{"formula": "the aqueous cleavage of the Si-N bond of Si(NH2)F2-NHSiH3 (a cluster model of silicon nitride) by water", "case": "3 further explicit waters, in pure water, associative path", "xc": "r2SCAN-D4/SMD//B3LYP-D4", "remark": "this method missed its lab check; in ωB97M-V/SMD it lies below a neighboring minimum, so is no barrier from that side", "Gibbs free energy of TS3 (2 H transfers) relative to the separated reactants at 25 °C [kJ mol⁻¹]": 12.7}